* alpha-GeTe (R3m), at 3 GPa: PBEsol ΔV/V0 -5.514 %